{"formula": "layered hexagonal (held flat) AlN with Ca on 16.7% of the cation sites and Zr on 16.7% of the cation sites", "case": "clamped to the wurtzite phase's (0001) plane at -2% biaxial strain, one quasi-random Al32Ca8Zr8N48 cell", "xc": "r2SCAN+rVV10", "effective CN of N": 3.0, "average bond length of N [angstrom]": 1.867}
{"formula": "cubic rocksalt (B1) AlN with indium and yttrium substituting 8.33% and 8.33% of the cations, respectively", "case": "stress-free, one quasi-random Al40In4Y4N48 cell", "xc": "r2SCAN+rVV10", "effective CN of N": 5.6, "average bond length of N [angstrom]": 2.073}
{"formula": "layered hexagonal (held flat) AlN with Li on 12.5% of the cation sites and V on 12.5% of the cation sites", "case": "stress-free, one quasi-random Al36Li6V6N48 cell", "xc": "r2SCAN+rVV10", "effective CN of N": 4.4, "average bond length of N [angstrom]": 1.934}
{"formula": "Zn/Sn co-doped zinc-blende AlN (25% Zn and 25% Sn, as fractions of cation sites)", "case": "stress-free, one quasi-random Al24Zn12Sn12N48 cell", "xc": "r2SCAN+rVV10", "effective CN of N": 3.8, "average bond length of N [angstrom]": 1.960}
{"formula": "Mg and Sn co-doped wurtzite GaN (16.7% and 16.7% of cation sites, respectively)", "case": "stress-free, one quasi-random Ga32Mg8Sn8N48 cell", "xc": "r2SCAN+rVV10", "effective CN of N": 3.9, "average bond length of N [angstrom]": 1.984}
{"formula": "zinc blende Al0.75Sc0.25N with Ti on 8.33% of the cation sites and C on 8.33% of the anion sites", "case": "stress-free, one quasi-random Al32Sc12Ti4C4N44 cell", "xc": "r2SCAN+rVV10", "effective CN of N": 3.9, "average bond length of N [angstrom]": 1.945, "effective CN of C": 3.9, "average bond length of C [angstrom]": 1.986}
{"formula": "layered hexagonal (held flat) AlN with Ca on 16.7% of the cation sites and Ti on 16.7% of the cation sites", "case": "clamped to the wurtzite phase's (0001) plane at +1% biaxial strain, one quasi-random Al32Ca8Ti8N48 cell", "xc": "r2SCAN+rVV10", "effective CN of N": 3.5, "average bond length of N [angstrom]": 1.902}
{"formula": "layered hexagonal AlN co-doped with 8.33 cat% Ca and 8.33 cat% Sn, held flat", "case": "stress-free, one quasi-random Al40Ca4Sn4N48 cell", "xc": "r2SCAN+rVV10", "effective CN of N": 4.3, "average bond length of N [angstrom]": 1.978}
{"formula": "layered hexagonal AlN co-doped with 16.7 cat% Be and 16.7 cat% Sn, held flat", "case": "stress-free, one quasi-random Al32Be8Sn8N48 cell", "xc": "r2SCAN+rVV10", "effective CN of N": 3.8, "average bond length of N [angstrom]": 1.917}
{"formula": "cubic rocksalt (B1) GaN with beryllium and zirconium substituting 25% and 25% of the cations, respectively", "case": "stress-free, one quasi-random Ga24Be12Zr12N48 cell", "xc": "r2SCAN+rVV10", "effective CN of N": 3.6, "average bond length of N [angstrom]": 1.954}
{"formula": "Sr/Ti co-doped zinc-blende GaN (16.7% Sr and 16.7% Ti, as fractions of cation sites)", "case": "stress-free, one quasi-random Ga32Sr8Ti8N48 cell", "xc": "r2SCAN+rVV10", "effective CN of N": 3.4, "average bond length of N [angstrom]": 1.962}
{"formula": "layered hexagonal AlN co-doped with 4.17 cat% Ca and 4.17 cat% Sn, held flat", "case": "stress-free, one quasi-random Al44Ca2Sn2N48 cell", "xc": "r2SCAN+rVV10", "effective CN of N": 4.5, "average bond length of N [angstrom]": 1.961}
{"formula": "cubic rocksalt (B1) GaN with beryllium and titanium substituting 8.33% and 8.33% of the cations, respectively", "case": "stress-free, one quasi-random Ga40Be4Ti4N48 cell", "xc": "r2SCAN+rVV10", "effective CN of N": 5.3, "average bond length of N [angstrom]": 2.057}